First-principles data

DFT (PBEsol) predicts that Ir6 Nb1 W1 in #187 (-2% strain applied along the [0001] axis) has a lattice constant a of 5.531 Å, a lattice constant c of 4.314 Å, a density of 20.78 g/cm³, a mean distance to the nearest neighbour of 2.680 Å, a shortest distance from Ir to its first shell of neighbours of 2.676 Å and a longest distance from Ir to its first shell of neighbours of 2.811 Å.
DFT (PBEsol) gives In2GaP2As in Imm2 a calculated smallest direct gap of 0.495 eV.